DFT results

Crystal, Symmetry, Case, Theory, Remark, Result
monoclinic bismuth disulfide (BiS2), #12, "(0 0 1)-oriented surface, 13.2 Å thick film", PBE, -, surface formation energy 0.1 J m-2
(1 0 0) orthorhombic ZrTiSi2 surface, #31, 7.5 Å thick film, PET-OMat-S (machine-learned potential), -, surface formation energy 1.8 J m-2
Sr2VO4, -, "(001)-oriented film, ≈13 Å thick, Sr → Pb substitution at the outermost Sr sites", PBEsol, -, DOS near EF (about ±0.2 eV) 0.394 states/eV per atom; spin polarisation of the electronic states near the Fermi level 84.19 %; maximum local spin moment 0.705 μB
CoAg, R-3m, "neutral Co vacancy, 32-atom cell, Co-rich", PBEsol, -, ΔEf 0.6 eV
monoclinic BiSb3Se2Te4, #6, "2D sheet, 1 ML", PBE+D3(BJ), -, calculated smallest direct gap 0.929 eV
(1 1 0) orthorhombic HfSi2C3 surface, #36, 5.0 Å thick film, PBEsol, -, VBM depth below vacuum 3.8 eV
tetragonal SnGeO2, #129, "neutral Ge_{Sn}, referenced to the elemental phases, 32 atoms per supercell, biaxial ε∥ = -0.75% in (001)", rev-vdW-DF2, -, ΔEf 0.4 eV
trigonal Cd4Hg2SeS5, #156, -, PBE, -, ΔEf -0.5 eV/atom
rhombohedral CdZn3O4, #160, "N_{O} (site 4 of 4), 25% N-doped", LAK, "doubtful: the moment doesn't fit the electron count, so bands are partly filled on this k-mesh", net spin magnetisation per cell 0.702 μB; maximum local spin moment 0.401 μB
(1 1 0) zinc-blende tin carbide surface, #216, "film thickness: 5.4 Å, termination: H", PBEsol, -, conduction band minimum below the vacuum level 2.4 eV
cubic Zr4Co4BiSb3, #215, "neutral Co_{i}, periodic cell with 24 atoms", rSCAN, "doubtful: the moment doesn't fit the electron count, so bands are partly filled on this k-mesh", net spin magnetisation per cell 2.288 μB; maximum local spin moment 1.596 μB
cubic GaNi2Al, #225, "neutral Al_{Ni}, periodic cell with 32 atoms", PBE, -, DOS near EF (about ±0.4 eV) 0.393 states/eV per atom
Ga3Al2Sb5, I-4m2, -, PBE, -, lattice parameter a 4.414 Å; c-axis lattice parameter 30.91 Å
rhombohedral Mo3CP2, #155, "S_{C}, 1 in every 4 substituted", PBE, doubtful: it includes the strain energy of another functional's geometry, substitution energy E_sub -1.5 eV
tetragonal niobium arsenide (NbAs), #109, "(1 0 0)-oriented surface, 3.5 Å thick film", rev-vdW-DF2, doubtful: it includes the strain energy of another functional's geometry, surface formation energy 2.0 J m-2
rhombohedral InGaAl2O6, #146, "Zn_{Ga}, 1 in every 4 substituted", PBEsol, -, substitution energy E_sub 3.0 eV